{"compound": "monoclinic hafnium dioxide", "space_group": "P2₁/c, no. 14", "system": "Ca substituting for Hf next to Si substituting for Hf, charge -2, atom: Ca with 7 O at 2.18 to 2.42 Å, part of the defect", "method": "HSE06 ΔSCF on r²SCAN geometries", "remark": "such values missed their lab check, which had only other elements", "Ca 2p core-level shift with respect to Ca_Hf in the -2 charge state [eV]": 0.53}
{"compound": "C-type yttrium(III) oxide", "system": "Ca substituting for Y next to H in an interstitial position, charge 0, on the Y site with 6 O at 2.28 Å, atom: Ca with 6 O at 2.28 to 2.45 Å, part of the defect", "method": "r²SCAN ΔSCF", "remark": "such values missed their lab check, which had only other elements", "Ca 2p core-level shift with respect to Ca_Y in the -1 charge state [eV]": 0.36, "initial-state contribution to the Ca 2p core-level shift relative to substitutional Ca on the Y site in charge state -1 [eV]": 0.37, "final-state contribution to the Ca 2p core-level shift relative to Ca on the Y site in charge state -1 [eV]": -0.01}